Calculated properties

* Si-site Zn near the a-SiO2/a-InGaZnO4 interface, d = 5.3 Å from interface 1 into a-SiO2, local coordination 4 × O: DFT-HSE06 (remark: one site in one model; involves a charge at which the stack's own anions bond to each other; this method missed its lab check; includes rebonding) configuration coordinate displacement ΔQ for the 0/-2 transition 15.2 amu^½ Å
* reaction Al(CH3CH(CH2)CH3)3Cl* + NiCl* → Al(CH3CH(CH2)CH3)2Cl* + Ni(CH3CH(CH2)CH3)Cl* on Al-terminated NiAl(100): rev-vdW-DF2 (remark: this method puts whole depositions too far uphill) reaction energy at infinite separation of the adsorbed species -0.87 eV
* non-crystalline In–Ga–Zn oxide with [In]:[Ga]:[Zn] = 1:3:6, O atom (bonded to 1 In and 3 Zn; 2.99 Å from the defect) at an O vacancy with one H 4.2 Å away (charge -1; as H on metal; the missing O was bonded to 1 Ga and 3 Zn; the metals nearest to the vacant site are Zn at 1.4 Å, Zn at 1.4 Å, Zn at 1.6 Å, Zn at 3.4 Å and Zn at 3.4 Å): DFT-r2SCAN (remark: such values missed their lab check; a learned potential made the glass; metals trap two of the electrons, and in HSE06 such forms are almost never as stable as charge +1; the sign means little, as η is near 1) ¹⁷O quadrupole coupling constant (C_Q) -1.93 MHz, quadrupole asymmetry parameter η 0.98
* amorphous oxide of In and Zn in the atomic ratio 2:1, O atom (of a hydroxyl; neighbours Zn at 1.96 Å (which has 4 O), In at 2.18 Å (6 O); H at 0.979 Å; 0.98 Å from the defect) at interstitial H (charge +1; as a hydroxyl; nearest metals Zn at 2.4 Å, Zn at 2.5 Å, In at 2.6 Å, Zn at 2.6 Å and Zn at 3.0 Å), spectrum broadened by 1 eV, photon energies calibrated using the experimental ZnO peak: r²SCAN with a full core hole (remark: not checked against measurements; a learned potential made the glass) oxygen K-edge photoabsorption cross section at peak 1 of 3 1.17 Mb, oxygen K-edge photoabsorption cross section at peak 2 of 3 1.09 Mb, σ_peak (O K-edge XAS, peak 3 of 3) 1.00 Mb
* β-Si3N4(0001) with mixed NH2 (6.0 per nm²) and NH (6.0 per nm²) termination, reaction N-H* + ZrCl4 → N-ZrCl3* + HCl (first ligand exchange), 1.50 nm² surface cell: ωB97M-V//r²SCAN+rVV10 with a CCSD(T) cluster correction (remark: r2SCAN+rVV10 missed its lab check on barriers; a higher saddle may lie on the way; other bonds change too) activation barrier, largest rise from a minimum to a saddle 0.95 eV
* amorphous InGaZnO4 with 6.9 OH/nm², band of the C-N stretch of NH bonded to C and Si (mixed with the rock of CH3 bonded to C; Si-N stretch of NH bonded to C and Si; one mode per cell) at the reacting site before the step O-H* + O-SiH2(NHtBu)* → (O)2SiH2* + tBuNH2 (earlier: SiH2(NHtBu)2 binds at O-H and loses NHtBu as tBuNH2), cell area 1.2 nm²: DFT-PBEsol (remark: such values missed their lab check in r2SCAN+rVV10; one small patch, and a learned potential made the glass) harmonic vibrational frequency 979 cm⁻¹
* Si,C-codoped wurtzite AlN with 4.17% of the cation sites occupied by Si and 4.17% of the anion sites by C, fully relaxed, one Al46Si2C2N46 SQS, uniform switching through the layered hexagonal (P6_3/mmc) structure: DFT-r2SCAN (remark: the same calculation in r2SCAN+rVV10 missed its lab check; real films switch at far lower fields) ideal coercive field from the steepest point of the switching energy profile, forward 32.6 MV/cm, intrinsic coercive field from max. dE/dP along the path, backward switching 33.2 MV/cm
* the reaction Ta((CH3)3CN)(N(CH3)2)2(NH2)* → Ta((CH3)3CN)(N(CH3)2)2* + NH2* on N-terminated ε-TaN(10-11): rev-vdW-DF2 (remark: the barrier may be far too high, as the path may not begin at the reactant's lowest pose) d_TS(Ta-N), breaking bond 3.22 Å, ν‡ (magnitude of the imaginary frequency, fixed slab) 121 cm⁻¹, Bader charge on the adsorbate in the transition state (net) -0.31 e, E_ZPE(TS) − E_ZPE(IS) -0.12 eV
* GaSb in F-43m, O_Sb substitutional defect at a 30° Shockley partial with Sb core, Burgers vector 1/6⟨112⟩, line along ⟨110⟩, glide plane (111), core structure: glide set, with its core atoms paired along the line, one defect per 17.3 Å of line: HSE06 on r²SCAN geometries (remark: the same calculation in r2SCAN missed its lab check in Si; includes the potential of a charged line, which depends on the cell; an electronic state is unsure) defect–dislocation binding energy for q = -1, positive for attraction 1.49 eV
* bulk BP (F-43m) in which C substitutes for 6.25% of the P (N_C = 2.7×10²¹ cm⁻³), non-SOC calculation, ordered array of neutral impurities, host at its undoped r2SCAN lattice constants: DFT-r2SCAN (remark: the same calculation in HSE06 missed its lab check) optical m* for p-type carriers 0.449 m0, Drude plasma frequency 2.87 eV
* SiH2Cl2 adsorbed on Si-terminated tetragonal WSi2(112) precovered with 18.5 W per nm², 1.24 nm² cell: rev-vdW-DF2 (remark: this method missed its lab check on clean surfaces; the surface itself rearranges; an adsorbed state may be short-lived; it may split as it lands; the layer is metastable; it binds differently on the clean surface) coverage-induced change in adsorption energy from the clean surface (positive if weaker) -3.46 eV
* aqueous-phase reaction of H2O with GeH2(GeH3)-GeH3 (Ge cluster model) that breaks the Ge-Ge bond, direct pathway with no adduct intermediate, in pure water, 2 extra water molecules treated explicitly: PBE0-D3(BJ)/SMD//B3LYP-D4 (remark: this method missed its lab check; the change with temperature is unreliable; ωB97M-V's barriers for Ge and SiGe are far above those from measured etch rates) base-10 logarithm of the per-bond Eyring rate (s⁻¹) in neat water at 80 °C -14.2, base-10 logarithm of the per-bond Eyring rate (s⁻¹) in neat water at 160 °C -10.7